| crystal | symmetry | case | functional | remark | result |
|---|---|---|---|---|---|
| ilmenite-type MgGeO$_{3}$ | - | Co at the Ge position, site fraction 1/14 | r²SCAN | - | cell spin magnetic moment 5 μ_B; max. atomic spin moment m$_{s}$ 3.228 μ_B |
| SnGe$_{3}$Si$_{12}$ | Cm | neutral Si monovacancy (site 3 of 12), 48-site supercell | GGA-PBEsol | doubtful: the moment doesn't fit the electron count, so bands are partly filled on this k-mesh | cell spin magnetic moment 0.666 μ_B; max. atomic spin moment m$_{s}$ 0.065 μ_B |
| C40 CrSi$_{2}$ | P6$_{2}$22 | Au at the Si position, site fraction 1/18 | GGA-PBEsol | doubtful: the moment doesn't fit the electron count, so bands are partly filled on this k-mesh | cell spin magnetic moment 0.674 μ_B; max. atomic spin moment m$_{s}$ 0.156 μ_B |
| Li3CuCl4 | R3m | Te substituting for Cl (site 4 of 4), 1 in 16 | r²SCAN | - | cell spin magnetic moment 1 μ_B; max. atomic spin moment m$_{s}$ 0.225 μ_B |
| Zn$_{3}$BeSe$_{4}$ | R3m | Sb at the Se position (site 4 of 4), site fraction 1/16 | GGA-PBEsol | doubtful: the moment doesn't fit the electron count, so bands are partly filled on this k-mesh | cell spin magnetic moment 0.556 μ_B; max. atomic spin moment m$_{s}$ 0.102 μ_B |
| ZnCdSSe | P3m1 | Cl at the S position (next to 4 Cd), x_Cl = 25% | TASK | doubtful | cell spin magnetic moment 0.156 μ_B; max. atomic spin moment m$_{s}$ 0.031 μ_B |
| β-GaS | - | In at the S position, site fraction 1/16 | rev-vdW-DF2 | doubtful | cell spin magnetic moment 0.107 μ_B; max. atomic spin moment m$_{s}$ 0.009 μ_B |
| InSr$_{2}$NaBr$_{6}$ | R3 | neutral Br monovacancy (site 2 of 2), 30-site supercell | GGA-PBEsol | - | cell spin magnetic moment 1 μ_B; max. atomic spin moment m$_{s}$ 0.090 μ_B |
| 4M-YSeF | - | P at the Se position (site 1 of 4), x_P = 12.5% | r²SCAN | doubtful: the moment doesn't fit the electron count, so bands are partly filled on this k-mesh | cell spin magnetic moment 0.600 μ_B; max. atomic spin moment m$_{s}$ 0.347 μ_B |
| Cs2ZnPo2 | C2/c | Zn-site Ga, 1 of 6 replaced | r²SCAN | - | cell spin magnetic moment 1 μ_B; max. atomic spin moment m$_{s}$ 0.177 μ_B |
| MgMnVP2O8F2 | P-1 | neutral O vacancy (site 4 of 4), 30-atom cell | vdW-DF-cx | - | cell spin magnetic moment 12 μ_B; max. atomic spin moment m$_{s}$ 4.152 μ_B |
| chalcopyrite-type ZnGeP$_{2}$ | - | Si at the P position, site fraction 1/16 | r2SCAN+rVV10 | doubtful | cell spin magnetic moment 0.226 μ_B; max. atomic spin moment m$_{s}$ 0.056 μ_B |
| Nb$_{2}$Cu$_{3}$O$_{8}$ | P$\bar{1}$ | Au at the Cu position (site 1 of 2), site fraction 1/6 | r2SCAN+rVV10 | not the ground state | cell spin magnetic moment 4 μ_B; max. atomic spin moment m$_{s}$ 0.665 μ_B |
| Ag$_{2}$PdF$_{6}$ | P$\bar{3}$1m | neutral F monovacancy, 27-site supercell | r²SCAN | - | cell spin magnetic moment 1 μ_B; max. atomic spin moment m$_{s}$ 0.539 μ_B |
| KTaO3 | C2/m | Zr substituting for Ta, 1 in 6 | TASK | - | cell spin magnetic moment 1 μ_B; max. atomic spin moment m$_{s}$ 0.496 μ_B |
| Fe$_{2}$K$_{2}$Rb$_{4}$O$_{5}$ | Cm | neutral O monovacancy (site 3 of 3), 26-site supercell | r²SCAN | doubtful | cell spin magnetic moment 0.000 μ_B |
| GaAgMg$_{2}$S$_{4}$ | I$\bar{4}$2m | Cl at the S position, site fraction 1/16 | HLE17 | - | cell spin magnetic moment 0.994 μ_B; max. atomic spin moment m$_{s}$ 0.358 μ_B |
| PbMnTeO$_{6}$ | P312 | F at the O position, x_F = 16.7% | mBEEF | not the ground state | cell spin magnetic moment 4 μ_B; max. atomic spin moment m$_{s}$ 3.710 μ_B |
| AlV$_{3}$ | Pm$\bar{3}$n | Ti at the Al position, site fraction 1/8 | HSE | doubtful | cell spin magnetic moment 15.23 μ_B |
| CaSrGe | P4/nmm | Y at the Ca position, site fraction 1/8 | GGA-PBEsol | doubtful: the moment doesn't fit the electron count, so bands are partly filled on this k-mesh | cell spin magnetic moment 0.778 μ_B; max. atomic spin moment m$_{s}$ 0.069 μ_B |
| Zn$_{2}$CdMgTe$_{4}$ | Pm | As at the Te position (next to 1 Cd, 2 Mg and 1 Zn), x_As = 12.5% | r²SCAN | doubtful | cell spin magnetic moment 0.182 μ_B; max. atomic spin moment m$_{s}$ 0.041 μ_B |
| orthorhombic BaSi$_{2}$ | - | Mn at the Si position (site 2 of 3), site fraction 1/16 | DFT-LDA | doubtful: the moment doesn't fit the electron count, so bands are partly filled on this k-mesh | cell spin magnetic moment 4.642 μ_B; max. atomic spin moment m$_{s}$ 3.434 μ_B |
| Co2NiCu3Al6 | Cm | Zn substituting for Cu (site 2 of 3), 1 in 9 | GGA-PBEsol | doubtful | cell spin magnetic moment 0.653 μ_B |
| VN | I4$_{1}$md | Ni at the vanadium position, site fraction 1/18 | GGA-PBEsol | doubtful: the moment doesn't fit the electron count, so bands are partly filled on this k-mesh | cell spin magnetic moment 0.776 μ_B; max. atomic spin moment m$_{s}$ 0.100 μ_B |